| crystal | symmetry | case | functional | remark | substitutional energy [eV] |
|---|---|---|---|---|---|
| AlVO$_{4}$ | F$\bar{4}$3m, no. 216 | Ge dopant on an Al site ($\mathrm{Ge_{Al}}$), sublattice concentration 1/8 | DFT-PBEsol | - | 4.92 |
| PbMn2O6 | P-31m | V substituting for Mn, 1 in 6 | rev-vdW-DF2 | not the ground state; doubtful: it includes the strain energy of another functional's geometry | -2.81 |
| Zr2WTiTe8 | P-1 | Sc substituting for Zr, 1 in 6 | optB88-vdW | doubtful: it includes the strain energy of another functional's geometry | -0.51 |
| VCo3 | Pm-3m | Ag substituting for Co, 1 in 24 | PET-OMat-S (machine-learned potential) | - | 1.78 |
| PtPdTe$_{3}$S | - | Cu dopant on a Pt site ($\mathrm{Cu_{Pt}}$) in a sheet, sublattice concentration 1/4 | rVV10 | - | 1.17 |
| KV$_{3}$Sb$_{5}$ | P6/mmm, no. 191 | In dopant on a Sb site ($\mathrm{In_{Sb}}$) (3-fold site), sublattice concentration 1/15 | DFT (LDA) | doubtful: it includes the strain energy of another functional's geometry | 0.44 |
| Nb$_{2}$Ir$_{2}$GaBi | Fdd2, no. 43 | Fe dopant on an Ir site ($\mathrm{Fe_{Ir}}$), sublattice concentration 1/8 | DFT-PBEsol | - | 1.24 |
| MgLaZnIn2 | I-4m2 | Si substituting for In, 1 in 10 | DFT-PBEsol | - | -0.23 |
| Al$_{3}$B$_{2}$P$_{5}$ | R3m, no. 160 | Cd dopant on an Al site ($\mathrm{Cd_{Al}}$) (site 2 of 3), sublattice concentration 1/9 | DFT-HSE06 | doubtful: it includes the strain energy of another functional's geometry | 2.49 |
| Sn$_{5}$Ge$_{5}$Si$_{6}$ | P3m1, no. 156 | In dopant on a Ge site ($\mathrm{In_{Ge}}$) (site 5 of 5), sublattice concentration 1/15 | DFT (LDA) | doubtful: it includes the strain energy of another functional's geometry | 0.28 |
| YCu$_{4}$Ga$_{6}$ | P$\bar{6}$m2, no. 187 | Al dopant on a Ga site ($\mathrm{Al_{Ga}}$) (12-fold site), sublattice concentration 1/18 | DFT-r2SCAN | - | -0.15 |
| Zr$_{5}$Sn$_{3}$P | P6$_{3}$/mcm, no. 193 | Bi dopant on a P site ($\mathrm{Bi_{P}}$), sublattice concentration 1/4 | r²SCAN+SOC | doubtful: it includes the strain energy of another functional's geometry | 3.48 |
| La2PdAu3Ge4 | P4mm | In substituting for Au (5-fold site), 1 in 12 | r²SCAN+SOC | doubtful: it includes the strain energy of another functional's geometry | 0.95 |
| Hf$_{7}$TiC$_{8}$ | C2/m, no. 12 | Zr dopant on a Hf site ($\mathrm{Zr_{Hf}}$) (site 4 of 4), sublattice concentration 1/14 | DFT-HSE06 | - | 0.13 |
| BaPdZn$_{2}$ | Cmcm, no. 63 | Ag dopant on a Pd site ($\mathrm{Ag_{Pd}}$), sublattice concentration 1/8 | DFT-r2SCAN | - | 1.12 |
| MgLaNi$_{2}$As$_{2}$ | C2/m, no. 12 | Cd dopant on a Mg site ($\mathrm{Cd_{Mg}}$), sublattice concentration 1/4 | optPBE-vdW | doubtful: it includes the strain energy of another functional's geometry | 1.39 |
| Pd9Al2Bi | P4/mmm | Cd substituting for Bi, 1 in 4 | DFT-HSE06 | - | -0.47 |
| Mo$_{3}$Ir | Pm$\bar{3}$n, no. 223 | Ga dopant on a Mo site ($\mathrm{Ga_{Mo}}$), sublattice concentration 1/24 | DFT-PBEsol | - | -0.03 |
| InGa$_{4}$BP$_{6}$ | P3m1, no. 156 | Sn dopant on a P site ($\mathrm{Sn_{P}}$) (site 5 of 6), sublattice concentration 1/24 | DFT (LDA) | doubtful: it includes the strain energy of another functional's geometry | 2.18 |
| Sn$_{3}$Pt$_{2}$S$_{8}$Se$_{2}$ | P3m1, no. 156 | As dopant on a S site ($\mathrm{As_{S}}$) (site 5 of 8), sublattice concentration 1/24 | rVV10 | - | 0.67 |
| La$_{4}$Pt$_{3}$Ag | Pmm2, no. 25 | Zn dopant on an Ag site ($\mathrm{Zn_{Ag}}$), sublattice concentration 1/4 | DFT-PBEsol | - | -0.06 |
| V$_{3}$CrMn | C2/c, no. 15 | Re dopant on a Mn site ($\mathrm{Re_{Mn}}$), sublattice concentration 1/6 | DFT (LDA) | doubtful: it includes the strain energy of another functional's geometry | -0.01 |
| Sr$_{2}$LaRh$_{4}$Sb$_{3}$ | C222, no. 21 | Ni dopant on a Rh site ($\mathrm{Ni_{Rh}}$) (site 1 of 3), sublattice concentration 1/12 | MACE-MPA-0 (machine-learned potential) | - | 0.55 |
| VMo3Ge5Si3 | Pm | Sb substituting for Ge (site 1 of 5), 1 in 10 | MACE-MPA-0 (machine-learned potential) | - | 0.80 |